DFT results

Calculations on the Hf_Al-Zr_Al complex in α-alumina (charge -1, spin 1/2, about C1 symmetry, nucleus: Al with 6 O at 1.82 to 1.99 Å, 3.23 Å from the atom with the most spin) with r2SCAN on HSE06 geometries yield a quadrupole coupling constant CQ(²⁷Al) of -4.25 MHz and a Voronoi spin population of the atom of 0.006 electrons.
Calculations on the Hf_Al-V_N complex in wurtzite aluminum nitride [P6_3mc] (charge -1, spin 1/2, about C1 symmetry, nucleus: Al with 3 N at 1.93 to 1.95 Å, 2.83 Å from the atom with the most spin) with DD-PBE0 on HSE06 geometries yield a quadrupole coupling constant CQ(²⁷Al) of -5.19 MHz and a Voronoi spin population of the atom of 0.164 electrons.